Calculated properties

crystal	system	theory	E_vac − E_VBM [eV]
ZrSe2 (zirconium diselenide)	two-dimensional structure, uniaxial Δa/a0 = -1.2%, with a the shortest lattice vector	PBEsol	5.43